At the rev-vdW-DF2 level, solid Mo(C5H12N2S)(CO)5 (C5H12N2S has SMILES CN(C)C(=S)N(C)C) (molecular crystal, space group P21/c, 4 formula units per primitive cell) (remark: this method missed its lab check on differences between like compounds) shows a zero-point energy contribution to the sublimation enthalpy of -5.3 kJ/mol.
At the r2SCAN (VASP) level, Se on P's site at the intrinsic stacking fault on (111) in InP [F-43m] (charge +1) shows a Bader charge on Se at the site closest to the fault plane of -0.8 e, a distance from Se on the site closest to the fault plane to its nearest In neighbor of 2.742 Å, an off-site shift Δr(Se) at the site closest to the fault of 0.01 Å, a Bader charge on Se in the bulk-like region far from the fault of -0.8 e, a minimum Se–In distance far from the fault plane of 2.741 Å and an off-center displacement of Se far from the fault of 0.00 Å.
At the HSE06 ΔSCF on r2SCAN geometries level, an In atom (neighbours O at 2.02, 2.14, 2.19, 2.26 and 2.29 Å; H at 1.94 Å; nearest metal In at 3.07 Å; 1.94 Å from the defect) at an O vacancy holding two H (charge +2; as one H on metal and a hydroxyl; the missing O was bonded to 3 In and 1 Zn; nearest metals In at 2.0 Å, Zn at 2.1 Å, In at 2.3 Å, In at 2.7 Å and Ga at 3.1 Å) in amorphous In-Ga-Zn-O (In:Ga:Zn = 4:2:3) (remark: not checked against measurements; a learned potential made the glass; without the cell's charged background, about 0.2 eV higher per unit of positive charge) shows an In 3d XPS binding energy shift vs. the mean over In atoms in the defect-free film of -0.16 eV.
At the r2SCAN+rVV10//rev-vdW-DF2 level, the reaction MoOCl4* + H* → MoOCl3* + HCl* on Si-terminated Mo3Si(110) (remark: this method puts whole depositions too far uphill) shows a ΔE_rxn (species adsorbed separately) of 0.46 eV.
At the PBE0-D3(BJ) level, the gas-phase reaction Cu(hfac)2(CO) → Cu(hfac)2 + CO (hfac: hexafluoroacetylacetonato) (remark: a ligand is only loosely held) shows a d(Cu-C) to the leaving ligand in the reactant of 2.708 Å, a total Mayer-Wiberg bond order to the leaving ligand of 0.06, a Σq_Bader over the atoms of the leaving ligand, reactant state of 0.03 e and an electronic dissociation energy with fragments kept at their geometries in the reactant of 19 kJ/mol.
According to transition-state theory on optB88-vdW//r2SCAN+rVV10, the reaction Hf(OtBu)4 → Hf(OtBu)3* + OtBu* (Hf(OtBu)4 = tetrakis(tert-butoxo)hafnium) at a full inhibitor layer of butanal (bound by butanal → C4H7O* + ½ H2; 4.0 per nm²), less one molecule per cell, on bare W(110) (1.48 nm² cell, gas at 10 Pa) (remark: not checked against measurements; from a constrained structure, not a true saddle; with estimated vibrations) has a log10 of the forward rate constant from the adsorbed state (s⁻¹) at 250 °C of -20.1.
According to PBEsol ΔSCF on r2SCAN geometries, F on S's site in 2H-MoS2 [P63/mmc] (2H polytype, at the measured lattice, charge -1, atom: S with 3 Mo at 2.39 to 2.43 Å, 3.5 Å from the defect) (remark: such values missed their lab check, which had only other elements) has a S 2p XPS chemical shift relative to the defect-free host of -0.51 eV.
At the r2SCAN ΔSCF level, an O atom (neighbours Zn at 1.86 Å (which has 4 O), Zn at 1.91 Å (4 O), Zn at 1.98 Å (4 O); 3.08 Å from the defect) at an O vacancy holding one H (charge +1; as H on metal; the missing O was bonded to 1 In and 3 Zn; nearest metals Zn at 1.9 Å, In at 2.1 Å, Zn at 2.3 Å, Zn at 2.8 Å and Zn at 3.2 Å) in a-InZnO (In:Zn = 1:3) (remark: not checked against measurements; a learned potential made the glass; without the cell's charged background, about 0.2 eV higher per unit of positive charge) shows an O 1s XPS binding energy shift vs. the mean over O atoms in the defect-free film of -0.46 eV.
At the ωB97M-V//ωB97X-D3(BJ) level, the gas-phase dissociative electron attachment e⁻ + SnMe3(Me-amd) → SnMe2(Me-amd) + CH3⁻ (Me-amd: N,N'-dimethylacetamidinato) (remark: not checked against measurements) shows a thermochemical threshold at 0 K of 2.86 eV.
According to r2SCAN+rVV10, the reaction [C2H6N]* + MoO2Cl2 → Cl* + [C2H6N]MoO2Cl at a full inhibitor layer of (dimethylamino)trimethylsilane (bound by SiMe3(NMe2) → SiC3H9* + C2H6N*; 0.8 per nm²) on adsorbate-free amorphous HfO₂ (1.19 nm² of surface per supercell) (remark: not checked against measurements; one patch of a glass that a learned potential made) has a reaction energy from the separated reactants to the separated products of -0.79 eV.
According to ωB97M-V/SMD//B3LYP-D4, hydrolytic cleavage of the tantalum–oxygen bond of the Ta₂O₅ model compound TaO(OH)₂-OTaO(OH)₂ by H₃O⁺ in aqueous acid (6 more waters included explicitly, 1 mol dm⁻³ etchant, proceeds by hydrolysis) (remark: this method missed its lab check; the change with temperature is unreliable; the metal has fewer neighbors than in many solids, so may react far more easily than its film; the metal may hold too few waters; ωB97M-V's barriers on metals are below measured ones; forms with a further bridge, which can be much lower, were left out) has a Gibbs free energy barrier at 80 °C (largest rise from the reactants or any preceding minimum) of 105.8 kJ/mol, a per-bond log10 TST rate (rate in s⁻¹) for 1 M etchant at T = 80 °C of -2.8, a Gibbs free energy barrier at 160 °C (largest rise from the reactants or any preceding minimum) of 108.3 kJ/mol and a per-bond log10 TST rate (rate in s⁻¹) for 1 M etchant at T = 160 °C of -0.1.
At the r2SCAN+rVV10//rev-vdW-DF2 level, the reaction HCOOH* → HCO* + OH* on Ru(0001) precovered with 9.8 CO per nm² (1.02 nm² cell) (remark: the same calculation in rev-vdW-DF2 missed its lab check on clean surfaces' barriers; the barrier may be too high, as the path starts above the reactants' lowest state; any barrier to entering the layer is left out) shows a transition-state energy referenced to the vapor-phase reactant of -0.35 eV.